crystal; space group; method; total magnetic moment per atom [μB per atom]
beta′-molybdenum trioxide; -; r2SCAN meta-GGA; 0.00
Mg2TaN3; Cmc2_1; PBE0; 0.00
Sc3ZrC3O; Pmmm; r2SCAN meta-GGA; 0.00
BiSb3Te6; R3m; r2SCAN+rVV10; 0.00
Li2ZnAl2(CN2)5; C222_1; B3LYP; 0.00
PbV2O5; Pmmn; r2SCAN+U; 0.00
Tl2Ti2O7; P2_1/m; r2SCAN meta-GGA; 0.00
Tl2Pb2Te3; R-3m; optB86b-vdW; 0.00
TiGe3; Pm-3m; DFT (PBEsol); 0.00
Ni4TaNb4Sb3O24; Cmm2; r2SCAN+U; 0.00
Ag2TaNbO6; R3; r2SCAN meta-GGA; 0.00
Zn3HfNbN5; P2_1; r2SCAN meta-GGA; 0.00
BaMo4O8; P-1; r2SCAN meta-GGA; 0.00
Li2AgCu3O6; C2/m; r2SCAN+U; 0.00
platinum dioxide; R-3m; r2SCAN+D4; 0.00
V3P5; Cm; r2SCAN meta-GGA; 0.00
K2Pt3SnS6; R-3m; optB86b-vdW; 0.00
Ca6CBi2; P-3m1; r2SCAN meta-GGA; 0.00
HfSi2O3N2; Pbam; r2SCAN meta-GGA; 0.00
magnesium titanate; C2/m; r2SCAN+U; 0.00
Zr4Zn; I4/mmm; r2SCAN meta-GGA; 0.00
ordered Hg0.5Zn0.5O; R-3m; HSE06 hybrid DFT; 0.00
Ca3GeSe4; P4/mmm; r2SCAN+rVV10; 0.00
bismuth orthoborate; Cc; HSE06 hybrid DFT; 0.00